Simulation summary

Q: What does r2SCAN+rVV10 give for Bi2ZrB2O8 (R-3m) (remark: without LO-TO splitting)?
A: The highest phonon wavenumber at q = 0 (without LO–TO splitting) is 993 cm-1.

Task: estimate the r2SCAN+rVV10 result for Sr2GaGeP (P21/m) (remark: without LO-TO splitting).
Answer: highest phonon wavenumber at q = 0 (without LO–TO splitting) 379 cm-1

Task: estimate the DFT (r2SCAN) result for Y2(SO4)3 (Pbcn) (remark: without LO-TO splitting).
Answer: highest phonon wavenumber at q = 0 (without LO–TO splitting) 1274 cm-1

Task: estimate the r2SCAN+rVV10 result for vacancy-ordered double perovskite Cs2TeI6 (remark: without LO-TO splitting).
Answer: highest phonon wavenumber at q = 0 (without LO–TO splitting) 160 cm-1

Task: estimate the r2SCAN+rVV10 result for Ta2O5 (Cmmm) (remark: without LO-TO splitting).
Answer: highest phonon wavenumber at q = 0 (without LO–TO splitting) 867 cm-1

Task: estimate the DFT (r2SCAN) result for ScSn2TaO6 (R3m) (remark: without LO-TO splitting).
Answer: highest phonon wavenumber at q = 0 (without LO–TO splitting) 810 cm-1

Q: What does DFT (r2SCAN) give for Na2CdSiS4 (I-4) (remark: without LO-TO splitting)?
A: The highest phonon wavenumber at q = 0 (without LO–TO splitting) is 513 cm-1.

Q: What does DFT (r2SCAN) give for K2(N3)I (P4/mbm) (remark: without LO-TO splitting)?
A: The highest phonon wavenumber at q = 0 (without LO–TO splitting) is 2116 cm-1.

Q: What does r2SCAN+rVV10 give for antifluorite Na2S (remark: without LO-TO splitting)?
A: The highest phonon wavenumber at q = 0 (without LO–TO splitting) is 218 cm-1.

Q: What does r2SCAN+D4 give for LiCd2Br2Cl3 (P3m1) (remark: without LO-TO splitting)?
A: The highest phonon wavenumber at q = 0 (without LO–TO splitting) is 430 cm-1.

Task: estimate the r2SCAN+rVV10 result for Li6TeO6 (R-3) (remark: without LO-TO splitting).
Answer: highest phonon wavenumber at q = 0 (without LO–TO splitting) 705 cm-1

Q: What does DFT (r2SCAN) give for Ba2NdGaO5 (P21) (remark: without LO-TO splitting)?
A: The highest phonon wavenumber at q = 0 (without LO–TO splitting) is 686 cm-1.